Simulation summary

Formula  Space group  Case  Method  Remark  Result  experiment
monoclinic HfO2  P21/c  Ba on Hf's site next to S on O's site, charge +1, spin 1/2, on the O site with 3 Hf at a mean 2.08 Å, about C1 symmetry, nucleus: O with 3 Hf at 2.04 to 2.13 Å, 2.46 Å from the atom with the most spin  hybrid DFT (HSE06)  this charge is never the stable one  p-projected spin magnetization within the atom's PAW sphere 0.078 electrons  -
bixbyite In2O3  Ia-3  Be on In's site, charge +1, spin 1, on the In site with 6 O at a mean 2.19 Å, about C1 symmetry, nucleus: O with 4 In at 2.16 to 2.29 Å, 2.62 Å from the atom with the most spin  r²SCAN on HSE06 geometries  a lower, rearranged state exists; in a test radical the isotropic part was over 25% off the all-electron value  ¹⁷O isotropic hyperfine coupling constant -11.5 MHz; ¹⁷O dipolar hyperfine coupling T (A∥ = a_iso + 2T) -11.6 MHz  -
Y substituted at the Ta position in non-crystalline Ta50C25N25  -  mean of the per-site values  PBEsol on r²SCAN geometries  not checked against measurements; a learned potential made the glass; only 1 site gave a value; sites were chosen for an easy hop of the host's atom  solute–vacancy binding energy for an adjacent Ta vacancy (positive = attraction) 0.44 eV; migration barrier into a neighboring Ta vacancy 1.05 eV; ΔQ relative to Ta self-diffusion (ΔE_m − E_b, vacancy mechanism, E_b > 0 for attraction) -1.18 eV  -
B on Si's site with added H near the interface of HfO2 on Si(001)  -  0.0 Å into the amorphous HfO2 from interface 1, the upper (001) face of Si against HfO2  HISS  one site in one model; includes a wider rearrangement of the stack; the passivant doesn't stay bonded at the defect; not checked against measurements  E(products) − E(reactants) for passivation by atom exchange with molecular H2, with ε_F at silicon midgap -0.74 eV  -
La-substituted cubic SrTiO3 (Pm-3m) ([La] = 1.0×10²¹ cm⁻³, 6.25% of Sr sites)  -  periodic charge-neutral doping, pristine r2SCAN lattice constants, SOC not included  LAK on r²SCAN geometries  not checked against measurements; forms that distort the whole host were lower  Fermi velocity relative to that of the undoped band, corrected for supercell zone folding 0.98; unfolded spectral weight at the Fermi wave vector k_F 99 %; La-derived fraction of the band at the Fermi level E_F 0.3 %; projection of the pristine host band onto the atom the dopant replaces, at the Fermi surface 0.1 %  -
(101) surface of α-cristobalite SiO2 with 4.9 Q³ silanols/nm²  -  band of the rock of CH3 bonded to N (mixed with the antisymmetric N-C stretch of CH3 bonded to N; the 3rd highest in wavenumber of 3 such; 2 modes per cell) at the reacting site after the step Zr-O-H* + Hf(NMe2)4 → Zr-O-Hf(NMe2)3* + HNMe2 (earlier: ZrCl4 binds at O-H and loses Cl as HCl, then H2O replaces the grafted group's Cl with OH, releasing HCl (three times)), computational cell 1.6 nm² in area  rev-vdW-DF2  not checked against measurements; the product may have lower forms  out-of-plane IR intensity per cell 5.7 km/mol  -
AlI4* → AlI3* + I* step on the (101) face of Al/Cu-terminated θ-CuAl2  -  -  RPBE//rev-vdW-DF2  this method puts whole depositions too far uphill  reaction energy with each species adsorbed separately -0.84 eV  -
osmium  P6_3/mmc  -  RPBE  -  unit-cell edge length a 2.765 Å; c 4.361 Å  a = 2.716, c = 4.331 Å (hcp)
Si on Se's site in free-standing monolayer PdSe2 (pentagonal)  -  -  r²SCAN+rVV10 + SOC  such values missed their lab check  acceptor level (0/−) above E_v 1.72 eV; acceptor level (0/−) below E_c -0.12 eV; (0/-1) charge transition level relative to the vacuum level -3.88 eV  -
adsorbed C2H5 on Rh(111) with preadsorbed CH2CHCH2 at 3.0 per nm²  -  slab area 1.01 × 10⁻¹⁴ cm² per cell  rev-vdW-DF2  this method missed its lab check on clean surfaces  formation energy referenced to gas-phase CH4 and H2 1.05 eV; E_ads − E_ads(clean surface), positive if weaker 0.11 eV  -
regular Hf-O bond near the interface of HfO2/nitrided SiO2 on Si(001)  -  1.1 Å into the amorphous SiO2 from interface 2, the first interface of SiO2 with HfO2, total charge 0, reaction: Hf-O + HF → Hf-F + H-O  hybrid DFT (HSE06)  one path at one site in one model; may include a change elsewhere in the stack; not checked against measurements  initial-state energy relative to the isolated neutral site and gas-phase HF -0.17 eV; energy of the reaction-path end point relative to the neutral site and HF at infinite separation 1.60 eV  -
zirconium monocarbide  Fm-3m  shear plane (001), shear direction [110], remaining stresses zero  DFT (r2SCAN)  -  separation of the zirconium–carbon neighbours most extended by the load when sheared to 17.5% strain 2.415 Å; separation of the zirconium–carbon neighbours most extended by the load when sheared to 21% strain 2.445 Å; separation of the zirconium–carbon neighbours most extended by the load when sheared to 24.5% strain 2.484 Å; separation of the zirconium–carbon neighbours most extended by the load when sheared to 28% strain 2.527 Å; separation of the zirconium–carbon neighbours most extended by the load when sheared to 31.5% strain 2.575 Å  -
SnSe2 monolayer capped by ZrSSe (S-Zr-Se from the bottom), with the cap layer shifted 5/12 of the long in-plane cell diagonal from AbC CaB stacking  -  site labels read bottom to top with capitals for anions, layers strained to one common lattice, AbC AbC stacking at 1/3  r²SCAN+rVV10  not checked against measurements  ΔE_stack vs. AbC AbC 9.56 meV per unit cell; van der Waals gap (distance between facing atomic planes) 3.148 Å; dipole potential step (upper vacuum relative to lower vacuum) -84.2 mV  -
Si0.75Ge0.25(110)/SiO2 heterostructure with the Si0.75Ge0.25 epitaxially strained to Si  -  Si dangling bond (backed by three Si, a centre of the Pb family) with added F (charge 0; 0.3 Å into the Si0.75Ge0.25 from the interface; nearest its centre are Si at 0.8 Å, F at 0.8 Å and Si at 2.7 Å) in a stack  PBEsol on HSE06 geometries  atoms' shifts narrowly missed their lab check; one small model of the interface  initial-state contribution to the defect-induced Si 2p binding-energy shift of an atom 0.8 Å from the defect's center 0.78 eV; mean initial-state Si 2p core-level shift (CLS) in binding energy due to the defect for 3 atoms at 2.7 Å from its centre -0.03 eV; initial-state contribution to the defect-induced O 1s binding-energy shift of an atom 3.4 Å from the defect's center 0.01 eV; change in O 1s binding energy on introducing the defect (initial-state model, single atom, lower in value of 2 kinds of site 3.5 Å from the defect centre) -0.05 eV; defect-induced initial-state O 1s binding-energy shift for one atom 3.5 Å from the defect center (higher-valued of 2 site types at that distance) 0.01 eV; mean initial-state O 1s core-level shift (CLS) in binding energy due to the defect for 2 atoms at 3.6 Å from its centre -0.03 eV  -
gas-phase ion-pair formation e⁻ + SbCl2(OSiMe3) → SbCl(OSiMe3)⁺ + Cl⁻ + e⁻  -  -  PBE0-D3(BJ)//ωB97X-D3(BJ)  not checked against measurements  thermodynamic threshold energy at 0 K 7.42 eV  -
Pt_Zr defect 1.1 Å beneath the Si-terminated (021) surface of ZrSi2  -  b > a > c  rev-vdW-DF2  -  perpendicular height of platinum measured from the outermost atoms of the clean surface -1.54 Å; off-site relaxation distance of platinum 0.57 Å; shortest d(Pt–Si) 2.43 Å; atoms-in-molecules (AIM) charge of platinum -1.18 e; maximum host-atom displacement 0.62 Å  -
dissociation of adsorbed SiCH2CHCH2 into adsorbed CH2CHCH2 and Si on Co/Si-terminated CoSi2(110)  -  -  RPBE//rev-vdW-DF2  -  forward activation barrier from the adsorbed reactant 1.08 eV  -
amorphous mixed oxide of indium, gallium and zinc in the atomic proportions 1:3:6  -  O atom (bonded to 4 Zn; 3.44 Å from the defect) at an O vacancy (charge 0; the missing O was bonded to 1 Ga and 3 Zn; nearest metals Ga at 1.6 Å, Zn at 1.7 Å, Zn at 1.8 Å, Zn at 2.7 Å and Zn at 3.0 Å)  LAK on r²SCAN geometries  such values missed their lab check; a learned potential made the glass  ¹⁷O C_Q -1.32 MHz  -
4H-SiC  P63mc  Cl on C's site next to interstitial F, on the quasi-cubic site of C, net spin 0 μB at charge +2 and 1 μB at charge +1  HISS  such values missed their lab check  E_em for electron capture at q = +2 (vertical, if radiative) 0.57 eV; E_abs for electron photoemission to the conduction band from q = +1 (vertical) 1.81 eV; E_em for hole capture at q = +1 (vertical, if radiative) 1.87 eV; vertical optical transition energy for hole ionization at q = +2 3.11 eV  -
non-crystalline Ga-Zn oxide of metal composition Ga:Zn = 5:1  -  interstitial H (charge 0; as unbonded H; nearest metals Zn at 2.4 Å, Ga at 2.6 Å, Ga at 2.7 Å, Ga at 2.7 Å and Ga at 2.8 Å)  DFT (r2SCAN)  not checked against measurements; a learned potential made the glass; this form is never the stable one in HSE06  rms EPR linewidth ΔB_rms (whole pattern, In, Ga and H hyperfine structure) 22.5 mT; square root of the second central moment of the full EPR spectrum due to In, Ga and H hyperfine interactions without the nucleus contributing most 2.8 mT; participation ratio (PR) of the spin density as a fraction of a roughly 170-atom cell 0.017  -
6-atom Au cluster on clean beta-phase Si3N4(0001)  -  lowest-lying isomer found, unreacted with the support  DFT-PBEsol  the same calculation in r2SCAN+rVV10 missed its lab check; the surface is metastable, as it has a lower form  average adatom–adatom binding energy per atom of the cluster, isolated-adatom reference (positive = attractive) 0.51 eV; detachment energy of one atom to an isolated adatom 0.53 eV  -
Ge  Fd-3m  Pb on Ge's site at the 90° Shockley partial, Burgers vector 1/6⟨112⟩, line along ⟨110⟩, glide plane (111), core structure: glide set, with the double-period reconstruction, one defect per 16.1 Å of line  DFT (r2SCAN)  this method missed its lab check in Si  binding energy to the dislocation in charge state 0 (positive = attractive) 0.51 eV  -
aluminum nitride  -  P dopant on an Al site, spin magnetic moments of 0 and 1 μB in charge states 0 and -1, respectively  hybrid DFT (HSE06)  one charge is never the lowest (negative U); such values missed their lab check  ΔE_rel at q = 0, initial geometry q = -1 1.96 eV; mean number of phonons emitted (Huang–Rhys factor) on relaxing in charge state 0 from the charge -1 geometry 30; effective phonon frequency ħΩ for charge state 0 in the 0/-1 configuration coordinate diagram 62 meV; effective phonon frequency ħΩ for charge state -1 in the 0/-1 configuration coordinate diagram 37 meV; PL band width W(0 K) for hole capture by the -1 state 0.57 eV  -
C substituting for one Al atom in the outermost atomic layer of Al-terminated NiAl(100)  -  off-site relaxation of C  rev-vdW-DF2  -  perpendicular height of carbon measured from the outermost atoms of the clean surface 0.57 Å; off-site relaxation distance of carbon 2.39 Å; shortest d(C–Al) 1.95 Å; shortest d(C–Ni) 2.13 Å; atoms-in-molecules (AIM) charge of carbon -2.20 e; maximum host-atom displacement 0.30 Å  -